Al3Sc (Pm-3m, cubic), L12 structure, in biaxial tension in (110), equal strains in the plane, free along its normal; r2SCAN; length of the most stretched Al–Al bond at 10% biaxial strain: 3.176 Å; length of the most stretched Al–Al bond at 12% biaxial strain: 3.233 Å
Pb substituting for Al at the Σ7 (321)[-111] symmetric tilt grain boundary in fcc Al, one Pb atom per 0.30 nm² of boundary, pulled along its normal at 0 K with the lateral lattice held, 52-site bicrystal 4.9 Å across at its narrowest with boundaries 14 Å apart, strain counted from the clean bicrystal's length; r2SCAN (remark: a rearranged structure's, as it gave way in part first, so it may depend much on the loading steps); most-elongated Al-Al bond distance at the stress peak: 5.26 Å; maximum cavity radius at peak stress, measured to the closest nucleus: 2.5 Å; largest lateral slip between neighbouring atoms at the highest stress: 1.9 Å
Ti2AlN (P63/mmc), MAX-phase structure, in tension along [2-1-10], other stresses relaxed; r2SCAN; length of the most stretched Al–Al bond at 0% tensile strain: 2.976 Å; length of the most stretched Al–Al bond at 1% tensile strain: 3.006 Å; length of the most stretched Al–Al bond at 2.5% tensile strain: 3.051 Å; length of the most stretched Al–Al bond at 5% tensile strain: 3.125 Å; length of the most stretched Al–Al bond at 7.5% tensile strain: 3.199 Å; length of the most stretched Al–Al bond at 10% tensile strain: 3.274 Å
AuAl2 (Fm-3m, cubic), fluorite-type structure, in shear on (001) along [110], other stresses relaxed; r2SCAN; Al–Al distance for the most elongated Al–Al neighbor pair under 0% shear strain: 3.003 Å; Al–Al distance for the most elongated Al–Al neighbor pair under 1.4% shear strain: 3.022 Å; Al–Al distance for the most elongated Al–Al neighbor pair under 3.5% shear strain: 3.054 Å; Al–Al distance for the most elongated Al–Al neighbor pair under 7% shear strain: 3.106 Å; Al–Al distance for the most elongated Al–Al neighbor pair under 10.5% shear strain: 3.157 Å